Calculated properties

Ba6PtS5(010) slab in C2/m, 20.1 Å film by r²SCAN => conduction band minimum below the vacuum level 1.95 eV
Cs2Cd2OSe2(010) slab in C2/m, 4.3 Å film by GGA-PBEsol => conduction band minimum below the vacuum level 1.55 eV
ordered In0.2Ga0.6Al0.2Sb(010) slab in Cm, 8.8 Å film by GGA-PBEsol => conduction band minimum below the vacuum level 4.01 eV
Cs2SnCl2At2(100) slab in I4/mmm, 5.6 Å film by TM => conduction band minimum below the vacuum level 2.39 eV
ZrS2Br2 in P-1, sheet, 4 layers by rVV10 => conduction band minimum below the vacuum level 4.78 eV
In2Ga4As3Sb3 in P31m, (10-10) surface, 6.4 Å film by HISS+SOC => conduction band minimum below the vacuum level 4.25 eV
HfSTe in P3m1, sheet, 3 layers by HSE06+D3(BJ) => conduction band minimum below the vacuum level 4.55 eV
Zn3Se2Te(10-10) slab in P6_3mc, 7.1 Å film by r²SCAN => conduction band minimum below the vacuum level 3.56 eV
Ga2Ge2O7(010) slab in P2_1/c, 14.6 Å film by r²SCAN => conduction band minimum below the vacuum level 5.38 eV
ordered PtS1.5Se0.5, Te_S (site 1 of 3) in a sheet, 16.7% Te by HSE (remark: doubtful) => conduction band minimum below the vacuum level 3.97 eV
MoO2(111) slab in Fm-3m, 8.5 Å film by r²SCAN => conduction band minimum below the vacuum level 4.19 eV
Sn3S4Se2 in R3, sheet, 3 layers by LDA (remark: doubtful) => conduction band minimum below the vacuum level 5.37 eV
CuGa2AsSe2(010) slab in Cmc2_1, 10.3 Å film by r²SCAN+D3(BJ)-ATM => conduction band minimum below the vacuum level 3.87 eV
Pd3Zn2O8(100) slab in C2/m, 9.4 Å film by HISS => conduction band minimum below the vacuum level 4.79 eV
ZrF4 in Ccce, sheet, 2 layers by AM05 => conduction band minimum below the vacuum level 4.22 eV
Ag2SnSe3(010) slab in Cmc2_1, 7.3 Å film by HLE16 => conduction band minimum below the vacuum level 5.75 eV
SrO4Cl2, sheet by LDA => conduction band minimum below the vacuum level 2.22 eV
Cs2PdI2Cl4 in I4/mmm, (100) surface, 8.0 Å film by r²SCAN => conduction band minimum below the vacuum level 5.13 eV
SnZnSSe in P3m1, sheet, 3 layers by HISS (remark: doubtful) => conduction band minimum below the vacuum level 3.82 eV
PbO in P6_3mc, sheet, 2 layers by rVV10 (remark: doubtful) => conduction band minimum below the vacuum level 2.63 eV
Cs3AuO(10-10) slab in P6_3/mmc, 20.1 Å film by r²SCAN => conduction band minimum below the vacuum level 1.24 eV
InRhO3 perovskite(100) slab, 8.1 Å film by r²SCAN => conduction band minimum below the vacuum level 4.69 eV
CaO3(100) slab in Aea2, 11.3 Å film by GGA-PBEsol => conduction band minimum below the vacuum level 2.39 eV
CsVMo2O8(10-10) slab in P-3m1, 14.7 Å film by HSE => conduction band minimum below the vacuum level 3.56 eV
YHSe2 in P2_1/m, sheet, 1 layer by vdW-DF2 => conduction band minimum below the vacuum level 4.22 eV
Ag3PTe4(100) slab in Pmn2_1, 8.7 Å film by GAM => conduction band minimum below the vacuum level 3.36 eV
BeAg2SnTe4(100) slab in I-42m, 6.1 Å film by HSE => conduction band minimum below the vacuum level 4.47 eV
ZnO(110) slab in I4/m, 5.8 Å film by WC => conduction band minimum below the vacuum level 4.15 eV; vs measured: ZnO (P63mc): electron affinity = 4.5 eV
Rb4GaI5(100) slab in I4, 11.2 Å film by HSE => conduction band minimum below the vacuum level 1.32 eV
Cu2HgGeSe2Te2(110) slab in Fmm2, 8.9 Å film by r²SCAN => conduction band minimum below the vacuum level 4.83 eV
W5S7Se3, Te substituting for S (site 3 of 7) in a sheet, 1 in 14 by GGA-PBEsol (remark: doubtful) => conduction band minimum below the vacuum level 3.65 eV
As2SSe2 in R-3m, sheet, 2 layers by rev-vdW-DF2 => conduction band minimum below the vacuum level 4.82 eV